Calculated properties

- tetragonal NaMgAs [P4/nmm]: DFT (r2SCAN) electron Frohlich coupling 0.858, electron polaron binding 20 meV, electron polaron mass 0.19 m_e, hole Frohlich coupling 2.01, hole polaron binding 48 meV, hole polaron mass 0.92 m_e